polar orthorhombic (Pca21) Hf0.25Zr0.75O2 with Ca on 6.25% of the cation sites and compensating vacancies on 3.12% of the O sites, stress-free, one quasi-random Zr23Hf7Ca2O62 cell by DFT (r2SCAN) (remark: not checked against measurements) → lattice constant a 5.283 Å, lattice constant b 5.067 Å, lattice constant c 5.129 Å
rock salt AlN with Be on 12.5% of the cation sites and Ge on 12.5% of the cation sites, stress-free, one quasi-random Al36Be6Ge6N48 cell by DFT (r2SCAN) (remark: not checked against measurements) → lattice constant a 4.043 Å
sphalerite-structure GaN:(Sr,Ge) with 25 at.% Sr and 25 at.% Ge relative to all cations, relaxed lattice parameters and positions (zero stress), one Ga<sub>24</sub>Sr<sub>12</sub>Ge<sub>12</sub>N<sub>48</sub> SQS, no configurational averaging by DFT (PBEsol) (remark: not checked against measurements) → lattice constant a 4.744 Å
planar-constrained hexagonal h-GaN with 8.33% of the cations replaced by In, 0% biaxial strain relative to the wurtzite phase's (0001) plane, one Ga<sub>44</sub>In<sub>4</sub>N<sub>48</sub> SQS cell by r2SCAN+rVV10 (remark: not checked against measurements) → lattice constant a 3.207 Å, lattice constant c 5.124 Å